Computed values

- 1T-PdTe₂: PBEsol shear modulus 30 GPa, Young's modulus 79 GPa
- rock-salt CV (space group Fm3̄m), spin-paired calculation: r²SCAN density 5.87 g/cm³, cohesive energy 6.68 eV/atom, states at Fermi level 0.537 per eV per atom [lab value: CV (Fm-3m): density = 5.81 g/cm³; CV (NaCl-type, Fm-3m): cohesive energy = 6.865 eV per atom]
- Ba5Fe8Ru2As10 (space group I4/m), no spin: r²SCAN volume 20 Å³ per atom
- ScIrH3 (space group P4/mbm): r²SCAN (remark: the crystal is unstable) energy to give off H2 -0.08 eV per molecule
- B₂CoFeNi₂ (space group Fmm2): r²SCAN shear modulus 116 GPa, Young's modulus 304 GPa
- CMgPd (space group P3̄): r²SCAN density 5.83 g/cm³, energy above competing phases 59 meV/atom, cohesive energy 4.89 eV/atom, states at Fermi level 0.27 per eV per atom
- Ag₄Fe₂Mo₃O₁₄ (space group R3m): r2SCAN+U largest atomic moment 3.85 μB, magnetisation 0.00 T, lead of parallel spins over the best other order -195 meV per magnetic atom
- Hf₂Se₅ (space group P2₁/m): r²SCAN volume 26 Å³ per atom
- Ge₆Nb (space group P6/mmm): r²SCAN volume 19 Å³ per atom
- Si2Se3 (space group R-3c): r2SCAN+rVV10 density 3.71 g/cm³, energy above competing phases 21 meV/atom, cohesive energy 3.98 eV/atom
- Cs2PbO3 (space group Cmcm): HSE06 computed band gap 3.0 eV
- Lu3CdN (space group Pm-3m): r²SCAN shear modulus 79.6 GPa, Young's modulus 189 GPa
- LiN₂O₆Rb (space group P4̄2₁m), (100) slab: r²SCAN ionization potential 6.4 eV
- CCuPd (space group Cmcm): r²SCAN net magnetic moment 0.0 μB per atom
- AgSb₂TaTe₆ (space group P6₃/mcm): r2SCAN+rVV10 density 7.27 g/cm³, energy above competing phases 223 meV/atom, cohesive energy 3.20 eV/atom, states at Fermi level 0.27 per eV per atom
- HfNSc₂ (space group C2/m): r²SCAN formation energy -1.1 eV per atom